First-principles data

With rVV10, we obtain for Co10NbTa (C2/m) a computed energy band gap of 0.0 eV.

With HSE, we obtain for AlGaB3N5 (R3m) (at 10 GPa) a computed energy band gap of 3.6 eV.